DFT results

compound & symmetry & system & method & remark & result \\
\hline
Q³ α-cristobalite SiO2(101) surface (4.9 SiOH nm⁻²) & - & band of the Si-O stretch of O bonded to Si and Zn (one mode per cell) at the reacting site after the step Zn-O-H* + HfCl4 → Zn-O-HfCl3* + HCl (earlier: ZnMe2 binds at O-H and loses Me as CH4, then H2O replaces the grafted group's Me with OH, releasing CH4), cell area 1.6 nm² & DFT (PBEsol) & such values missed their lab check in r2SCAN+rVV10; the product may have lower forms & harmonic wavenumber 1053 cm-1 \\
4H-SiC & - & nearest-neighbor Sc_Si–Mg_Si pair, 4H polytype, charge -1, Cs symmetry, local vibrational mode: the highest of 3, mostly of atoms other than the defect's Mg, in a phonon gap & RPBE at r2SCAN's lattice & its lab check passed, but had no case like this; the ground state's spin is unsure & harmonic wavenumber 697 cm-1 \\
zinc blende SiGe & - & nearest-neighbor O_i–Sb_Si pair, an ordered alloy, charge -1, Cs symmetry, local vibrational mode: the highest of 8, an asymmetric Si-O-Si stretch & DFT (r2SCAN) & - & harmonic wavenumber 638 cm-1; harmonic wavenumber (64-site cell, one k-point) 643 cm-1; harmonic wavenumber (¹⁸O in place of ¹⁶O at the defect's O) 608 cm-1 \\
NH2/NH-terminated β-Si3N4(0001) (6.0 NH2 nm⁻², 6.0 NH nm⁻²) & - & band of the antisymmetric C-H stretch of CH2 bonded to C and N (mixed with the C-H stretch of CH3 bonded to N; 2 modes per cell) at the reacting site after the step N-Hf(NH2)(NEtMe)2* + NH3 → N-Hf(NH2)2(NEtMe)* + HNEtMe (earlier: Hf(NEtMe)4 binds at N-H and loses NEtMe as HNEtMe, then NH3 replaces the grafted group's NEtMe with NH2, releasing HNEtMe), cell area 1.5 nm² & r2SCAN+rVV10 & such values missed their lab check in r2SCAN+rVV10; the product may have lower forms & harmonic wavenumber (intensity-weighted mean) 2905 cm-1; anharmonic wavenumber (Morse estimate) 2767 cm-1; harmonic wavenumber with D in place of H 2137 cm-1 \\
bare (110)-oriented Mo & - & band of the skeletal bend at CH bonded to two C and three Mo (mixed with the symmetric Mo-C stretch of CH bonded to two C and three Mo; the 4th highest in wavenumber of 5 such; one mode per cell) at the reacting site after the step Pt(MeCp)Me3 → Pt(MeCp)Me2* + Me*, cell area 1.1 nm² & DFT (PBEsol) & such values missed their lab check in r2SCAN+rVV10; other bonds also changed, which the equation doesn't show; the product may have lower forms & harmonic wavenumber 369 cm-1 \\
wurtzite GaN & - & nearest-neighbor Be_i–Zn_Ga pair, charge +1, Cs symmetry, local vibrational mode: the 2nd highest of 7 & RPBE at r2SCAN's lattice & may lie within the host's longitudinal optical band & harmonic wavenumber 780 cm-1 \\
bixbyite In2O3 & Ia-3, cubic & nearest-neighbor V_In–Si_In pair, charge -2, C1 symmetry, local vibrational mode: the highest of 4, mainly a stretch of O-Si & PBEsol at r2SCAN's lattice & its lab check passed, but had no case like this & harmonic wavenumber 887 cm-1 \\
otherwise H-covered Si(111) & - & band of the Si-H stretch of SiH bonded to three Si (one mode per cell) at the reacting site after the step SiH2Cl2(g) → SiH2Cl* + Cl* (at two neighbouring top atoms (bare Si and bare Si)), 1.2 nm² cell & r2SCAN+rVV10 & the product may have lower forms & harmonic wavenumber 2178 cm-1; anharmonic wavenumber (Morse estimate) 2100 cm-1; harmonic wavenumber with D in place of H 1566 cm-1 \\
HfO2 & Pca21 & N on O's site next to Ta on Hf's site, charge +2, at a 3-fold site of O, C1 symmetry, local vibrational mode: the only one & PBEsol at r2SCAN's lattice & its lab check passed, but had no case like this; may lie within the host's longitudinal optical band & harmonic wavenumber 817 cm-1 \\
bare (111)-oriented Rh & - & band of the rock of CH3 bonded to N (the 2nd highest in wavenumber of 3 such; one mode per cell) at the reacting site before the step NMe2* + H* → HNMe2 (earlier: HNMe2 dissociates at a bond to H), cell area 1.0 nm² & DFT (PBEsol) & such values missed their lab check in r2SCAN+rVV10 & harmonic wavenumber 1062 cm-1 \\
TiN(111) with one monolayer of O continuing the lattice at the next N sites, every third O carrying H & - & band of the antisymmetric Ti-O stretch of OH bonded to three Ti (2 modes per cell) at the reacting site before the step O-H* + SiMe3(NMe2) → O-SiMe3* + HNMe2, cell area 0.9 nm² & DFT (PBEsol) & such values missed their lab check in r2SCAN+rVV10; an idealized termination; less sure, as it couples to atoms that were held & harmonic wavenumber (intensity-weighted mean) 326 cm-1 \\
hydroxyl-terminated α-Al2O3(0001) (15.3 μ-OH/nm²) & - & band of the Al-O stretch of OH bonded to two Al (mixed with the Al-O stretch of OH bonded to two Al and Ti; the lower in wavenumber of 2 such; one mode per cell) at the reacting site after the step O-SiMe3* + TiCl4 → O-TiCl3* + SiMe3Cl (earlier: SiMe3(NMe2) binds at O-H and loses NMe2 as HNMe2), cell area 1.4 nm² & rev-vdW-DF2 & such values missed their lab check in r2SCAN+rVV10; the product may have lower forms; less sure, as it couples to atoms that were held & harmonic wavenumber 621 cm-1 \\
bixbyite Y2O3 & - & nearest-neighbor Hf_Y–Al_Y pair, charge +1, C1 symmetry, local vibrational mode: the highest of 2 found about its light atoms, mainly a stretch of O-Al & DFT (r2SCAN) & its lab check passed, but had no case like this; the structure may be metastable in r2SCAN & harmonic wavenumber 678 cm-1 \\
bare (111)-oriented Al & - & band of the antisymmetric N-C stretch of CH3 bonded to N (mixed with the rock of CH3 bonded to N; the lower in wavenumber of 2 such; one mode per cell) at the reacting site before the step SiMe3* → SiMe2* + Me* (earlier: SiMe3(NMe2) dissociates at its bond to NMe2), cell area 1.1 nm² & DFT (PBEsol) & such values missed their lab check in r2SCAN+rVV10 & harmonic wavenumber 1011 cm-1 \\
cubic MgO & Fm-3m, cubic & nearest-neighbor V_O–B_Mg pair, charge +2, Cs symmetry, local vibrational mode: the 3rd highest of 4, mostly of atoms other than the defect's B & HSE06 at r2SCAN's lattice & its lab check passed, but had no case like this & harmonic wavenumber 874 cm-1 \\
bare InAs(110) & - & band of the antisymmetric deformation of CH3 bonded to N (3 modes per cell) at the reacting site after the step SiMe3(NMe2) → SiMe3* + NMe2*, cell area 1.6 nm² & r2SCAN+rVV10 & the product may have lower forms & harmonic wavenumber (intensity-weighted mean) 1485 cm-1; harmonic wavenumber with D in place of H 1070 cm-1 \\
bare (0001)-oriented Ru & - & band of the C-O stretch of CO bonded to W (the lower in wavenumber of 2 such; 2 modes per cell) at the reacting site before the step W(CO)5* → W(CO)4* + CO* (earlier: W(CO)6 dissociates at its bond to CO), cell area 1.0 nm² & r2SCAN+rVV10 & such values missed their lab check in r2SCAN+rVV10 & harmonic wavenumber (intensity-weighted mean) 2047 cm-1 \\
diamond-cubic Ge & Fd-3m, cubic & nearest-neighbor Si_Ge–Bi_Ge pair, at the measured lattice, charge +1, C3v symmetry, local vibrational mode: the 2nd highest of 2, mainly a stretch of Bi-Si & DFT (PBEsol) & - & harmonic wavenumber (64-site cell, one k-point) 320 cm-1 \\
bare (111)-oriented Ir & - & band of the twist of CH2 bonded to two C (mixed with the wag of CH2 bonded to C and Ir; the higher in wavenumber of 2 such; one mode per cell) at the reacting site after the step Ru(EtCp)2 → C14H17Ru* + H* (Ru(EtCp)2 dissociates at a C-H bond of an ethyl's CH3), cell area 1.0 nm² & r2SCAN+rVV10 & such values missed their lab check in r2SCAN+rVV10; the product may have lower forms & harmonic wavenumber 1211 cm-1 \\
2H-WSe2 & P6_3/mmc, hexagonal & P_Se, 2H polytype, at the measured lattice, charge -1, C3v symmetry, local vibrational mode: the highest of 2 & RPBE & - & harmonic wavenumber 375 cm-1 \\
cubic GaAs & - & nearest-neighbor Si_Ga–O_As pair, charge 0, Cs symmetry, local vibrational mode: the 2nd highest of 4, an asymmetric As-Si-As stretch & DFT (r2SCAN) & - & harmonic wavenumber 408 cm-1; harmonic wavenumber (64-site cell, one k-point) 415 cm-1; harmonic wavenumber (³⁰Si in place of ²⁸Si at the defect's Si) 396 cm-1; harmonic wavenumber (¹⁸O in place of ¹⁶O at the defect's O) 407 cm-1 \\
2H-MoS2 & P6_3/mmc, hexagonal & nearest-neighbor V_S–N_S pair, 2H polytype, at the measured lattice, charge 0, Cs but nearly C3v symmetry, local vibrational mode: the highest of 3 & RPBE & - & harmonic wavenumber 672 cm-1 \\
a-InGaZnO4 terminated by OH at an areal density of 6.9 nm⁻² & - & band of the bend of OH bonded to Ga (the higher in wavenumber of 2 such; one mode per cell) at the reacting site before the step O-H* + AlMe3 → O-AlMe2* + CH4, cell area 1.2 nm² & rev-vdW-DF2 & such values missed their lab check in r2SCAN+rVV10; one small patch, and a learned potential made the glass & harmonic wavenumber 872 cm-1 \\
hexagonal La2O3(0001) hydroxylated to 10.0 OH groups per nm² & - & band of the bend of OH bonded to two La (mixed with the bend of OH bonded to three La; the 2nd highest in wavenumber of 3 such; one mode per cell) at the reacting site before the step O-H* + MoO2Cl2 → O-MoO2Cl* + HCl, cell area 1.2 nm² & r2SCAN+rVV10 & such values missed their lab check in r2SCAN+rVV10; one of several forms of this termination & harmonic wavenumber 628 cm-1; harmonic wavenumber with D in place of H 467 cm-1 \\
ZB InP & - & nearest-neighbor H_i–Cd_In pair, charge 0, C3v symmetry, local vibrational mode: the highest of 3 found about its light atoms, mainly a stretch of P-H & DFT (r2SCAN) & - & harmonic wavenumber 2403 cm-1; harmonic wavenumber (64-site cell, one k-point) 2419 cm-1; harmonic wavenumber (D in place of the defect's H) 1723 cm-1 \\
wurtzite AlN & P63mc & interstitial H next to interstitial N, charge +1, C1 symmetry, local vibrational mode: the 2nd highest of 4, a bend or wag of H across its bond to N & HSE06 at r2SCAN's lattice & - & harmonic wavenumber 1563 cm-1 \\
hydroxylated (001) surface of monoclinic ZrO2 with 7.5 bridging OH groups per nm² & - & band of the O-H stretch of hydrogen-bonded OH bonded to two Zr (the higher in wavenumber of 2 such; 2 modes per cell) at the reacting site after the step O-H* + SiMe3(NMe2) → O-SiMe3* + HNMe2, cell area 1.1 nm² & rev-vdW-DF2 & such values missed their lab check in r2SCAN+rVV10; the product may have lower forms & harmonic wavenumber (intensity-weighted mean) 3260 cm-1 \\
bare (110)-oriented Ta & - & band of the bend of CH bonded to two C and Ru (the 5th highest in wavenumber of 6 such; 2 modes per cell) at the reacting site after the step RuCp2 → Ru(C5H5)* + C5H5*, cell area 1.2 nm² & DFT (PBEsol) & such values missed their lab check in r2SCAN+rVV10; the product may have lower forms & harmonic wavenumber (intensity-weighted mean) 849 cm-1 \\